Computed values

compound & space group & case & method & remark & result \\
\hline
Co2NiTa & I-4m2, tetragonal & shear strain of +1.5% between the [100] and [001] directions & GGA-PBEsol & - & magnetic moment 0.39 μB/atom \\
ReS3SeW & P3m1, trigonal & - & HSE06+D3(BJ) & - & mean atomic volume 17.4 Å^3/atom \\
Mg2PbTe4Zn & Cm, monoclinic & - & r²SCAN & doubtful: it includes the strain energy of another functional's geometry & formation energy from the elements -0.70 eV per atom \\
Cd2N4NbW & P-6m2, hexagonal & - & GGA-PBEsol & - & mean atomic volume 11.5 Å^3/atom \\
BaLi4Sb2 & R-3m & +2.25% shear strain between [0001] and [11-20] & GW (G0W0@r²SCAN) & - & optical absorption threshold at 10 per micron 2.287 eV; reflectance (589 nm) 31.76 %; refractive index at a wavelength of 589 nm 3.581; absorption index k at 589 nm 0.069; refractive index at a wavelength of 193 nm 1.076; absorption index k at 193 nm 2.118 \\
Bi2InSbTe6 & Pm, monoclinic & - & rVV10 & - & mean atomic volume 34.7 Å^3/atom \\
Ru3Ta & I4/mmm, tetragonal & - & GGA-PBEsol & - & elastic Debye temperature θD 438.8 K \\
CaFeN2Sr & C2/m, monoclinic & - & GGA-PBEsol & - & direction-averaged hole mass mh (harmonic mean) 0.907 mₑ; largest local magnetic moment (spin contribution) 2.073 μB \\